LaMnNP (P4/nmm), +1.5% biaxial strain in the (001) plane | LDA | net spin moment 0.08 μ_B/atom
SrMnCl4 (P2/m) | r²SCAN | net spin moment 0.83 μ_B/atom
Sb4MnSe8 (R-3m), +1.6% (0001) biaxial strain | GGA-PBEsol | net spin moment 0.29 μ_B/atom
LiCuCl3 (Cmc21) | HSE06+D3(BJ) | net spin moment 0.20 μ_B/atom
Rb2LiCrI6 (P-3m1) | PBEsol+SOC | net spin moment 0.30 μ_B/atom
Gd4SnPTe2 (P2/m), P2/m ordering, 46% unlike pairs | HSE | net spin moment 3.56 μ_B/atom
CaTiBr5 (C2/c) | HSE | net spin moment 0.14 μ_B/atom
MnZn (P4/mmm), spins parallel | GGA-PBEsol | net spin moment 1.39 μ_B/atom
chromium(III) selenide (Cr2Se3) (P-31c), +1% (0001) biaxial strain | GGA-PBEsol | net spin moment 1.20 μ_B/atom
V3NiCo4Si4 (Pm) | WC (remark: doubtful) | net spin moment 0.18 μ_B/atom
perovskite yttrium chromite, ε = +1.6% along [100], all other strain components zero | GGA-PBEsol (remark: not the ground state) | net spin moment 0.60 μ_B/atom
Fe3Co3Pt2Ni2 (Pm) | optB88-vdW | net spin moment 1.51 μ_B/atom
Rh3Cu2Ag2 (Amm2) | GGA-PBEsol | net spin moment 0.04 μ_B/atom
Fe6TlSn (P4/mmm), ferromagnetic | GGA-PBEsol | net spin moment 1.64 μ_B/atom
Mn2Fe2PtNi3 (C2/m) | r²SCAN | net spin moment 0.00 μ_B/atom
Ba2CrNbO6 (Fm-3m), uniaxially strained by -0.8% along [111] | HSE (remark: not the ground state) | net spin moment 0.30 μ_B/atom
MnAu (P4/mmm), lattice fixed to that of MnPd | GGA-PBEsol | net spin moment 0.00 μ_B/atom
Ru2Rh3Ag3 (Pmm2) | HSE | net spin moment 1.00 μ_B/atom
Co3Ni (Pmmn) | TASK | net spin moment 1.52 μ_B/atom
La2Fe2O3S2 (I4/mmm), uniaxially strained by +1.2% along [110] | r²SCAN | net spin moment 0.89 μ_B/atom
FeMoS4Cl (P4/nmm) | r²SCAN+rVV10 | net spin moment 0.00 μ_B/atom
MgFeIrSn (F-43m) | optB86b-vdW+SOC | net spin moment 0.06 μ_B/atom
HfFeGa2 (Cmcm) | GAM | net spin moment 0.45 μ_B/atom
Na2OsCl6 (R-3), -1% (0001) biaxial strain | r²SCAN+rVV10 | net spin moment 0.22 μ_B/atom
Co4NiVS8 (R3m), +1% biaxial strain in the (0001) plane | r²SCAN+rVV10 | net spin moment 0.21 μ_B/atom
Gd2CoAl4Pb2 (I4/mmm) | GGA-PBEsol | net spin moment 1.55 μ_B/atom
Fe3Zn (I4/mmm) | PBEsol+SOC | net spin moment 1.73 μ_B/atom
TaMnSe5 (P21/m), ferromagnetic (010) planes stacked antiferromagnetically | BEEF-vdW | net spin moment 0.00 μ_B/atom
Mn3Co3Pt2Ni2 (P4mm) | GGA-PBEsol | net spin moment 1.78 μ_B/atom
NdPd2Ge2 (I4/mmm) | GGA-PBEsol | net spin moment 0.70 μ_B/atom
CrTaNbN3 (P3m1) | r²SCAN | net spin moment 0.39 μ_B/atom
CoNi5 (P2/m), +0.5% (100) biaxial strain | GGA-PBEsol | net spin moment 0.79 μ_B/atom